Simulation summary

compound  symmetry  case  method  remark  result
wurtz-stannite Cu2CdSiS4  -  V_{Cu} defect  DD-RSH-CAM  -  (0/−1) level relative to the valence band maximum 0.13 eV; (0/−1) level's depth below the conduction band minimum 2.87 eV
monoclinic HfO2  P21/c  Ca_{Hf}-Ca_{Hf}  PBE0  the host may rearrange around Ca_Hf–Ca_Hf(-2)  (−2/−4) level relative to the valence band maximum 2.45 eV
berlinite (AlPO4)  -  F_{O} defect, on the 6c site with fractional coordinates (0.12, 0.71, 0.27)  HSE  -  (+1/−1) level relative to the valence band maximum 4.55 eV; (+1/−1) level's depth below the conduction band minimum 3.16 eV
orthorhombic SrMgF4  Cmc21  S_{F} defect, site at 0 0.08 0.57, multiplicity 4, Wyckoff letter a  HSE  further charges may be stable  (+3/+1) level relative to the valence band maximum 2.60 eV; (+3/+1) level's depth below the conduction band minimum 6.52 eV; (+1/0) level relative to the valence band maximum 3.79 eV; (+1/0) level's depth below the conduction band minimum 5.33 eV; (0/−1) level relative to the valence band maximum 4.44 eV; (0/−1) level's depth below the conduction band minimum 4.68 eV